Calculated properties

Task: estimate the ωB97X-D3(BJ) result for the pre-reaction complex of the gas-phase protolysis Ta(OH)Br4 + H2O → Ta(OH)2Br3 + HBr (in the singlet electronic state).
Answer: H–Br distance (bond formed in the reaction) 2.78 angstrom and H-Br Mayer bond order (bond formed by the reaction) 0.00

Q: What does ωB97X-D3(BJ) give for the pre-reaction complex of the gas-phase protolysis BBr2NH2 + NH3 → BBr(NH2)2 + HBr (in the singlet electronic state)?
A: The H–Br distance (bond formed in the reaction) is 2.97 angstrom and the H-Br Mayer bond order (bond formed by the reaction) is 0.00.